Crystal; Symmetry; Theory; Remark; Formation energy per atom [eV/atom]; observed
hafnium silicate (HfSiO4); Pmma; r²SCAN; -; -3.3; HfSiO4 (hafnon (zircon structure), I41/amd): formation enthalpy = -2050.6 kJ/mol (298 K, drop solution calorimetry)
La2MnTiS6; Fm-3m; r²SCAN; doubtful; -1.7; -
In4Al3GaSe12; R3; r²SCAN+D3(BJ); -; -0.7; -
MnNiC2O6; R-3; vdW-DF-cx; doubtful: it includes the strain energy of another functional's geometry; -1.5; -
SrInAs; P3m1; PBEsol; -; -0.7; -
HgSbSe2; R-3m; PBEsol; -; -0.2; -
MnPd2Al; I4/mmm; PET-OMat-S (machine-learned potential); not the ground state; -0.6; -
TiNiSi4; Amm2; LDA; doubtful: it includes the strain energy of another functional's geometry; -0.2; -
LuYSc2O6; P4/mmm; WC; doubtful: it includes the strain energy of another functional's geometry; -3.1; -
SbInS2; P-6m2; r²SCAN; doubtful: it includes the strain energy of another functional's geometry; -0.1; -
Sr2BiNbO6; P4/mmm; AM05; doubtful: it includes the strain energy of another functional's geometry; -2.4; -
MgAu2PbSn2; R3m; PBEsol; -; -0.3; -